Calculated properties

- SrOs2O6 in P-31m, (0001) plane strained biaxially by +1%: r²SCAN minimum optical phonon frequency ω_min at the Γ point (imaginary modes negative) 101.5 1/cm
- RbNaCdF6 in P312, shear strain of +4.5% between the [11-20] and [0001] directions: r²SCAN minimum optical phonon frequency ω_min at the Γ point (imaginary modes negative) 34.50 1/cm